DFT results

According to r2SCAN meta-GGA, cubic Ac1 B6 [Pm3̄m, No. 221] has a shear modulus of 157 GPa and an elastic modulus (E) of 364 GPa.
At the Boltzmann equation in r2SCAN+rVV10 level, monoclinic Bi3 Br1 Se4 [C2/m, No. 12] shows a fraction of the phonon thermal conductivity carried by interband tunneling at 300 K (r2SCAN BTE) of 15.19 %, a r2SCAN Boltzmann-transport lattice thermal conductivity anisotropy (highest/lowest direction) at 300 K of 3.07, a lattice thermal conductivity along the least conductive direction at 300 K (BTE, r2SCAN) of 0.46 W/m-K, a r2SCAN Boltzmann-equation mean phonon linewidth relative to frequency at 300 K of 3.09 % and an average lattice thermal conductivity at 300 K from the Boltzmann transport equation with r2SCAN of 0.84 W/m-K.